Computed values

compound	space group	case	functional	calculated band-gap energy [eV]	experiment
InAuSb₂	P3m1, No. 156	-	HSE06	0.0	-
Nb₃CrC₄	Pm3̄m, No. 221	-	rSCAN	0.0	-
rutile HfO2	P42/mnm	-	HSEsol	5.5	HfO2 (monoclinic, P21/c): band gap 5.8 eV
AgCuIn	I4mm, No. 107	-4.5% equibiaxial strain in (100)	WC	0.0	-
BaPdCdGa	R3m, No. 160	uniaxially strained by -2% along [0001]	HSE06	0.0	-
AgBi2PO6	P2/m	-	TASK	0.3	-
Mg2PtZn3	R-3m	-	SCAN+rVV10	0.0	-
YMgB4	P6/mmm	1 + 1 superlattice	r2SCAN+SOC	0.0	-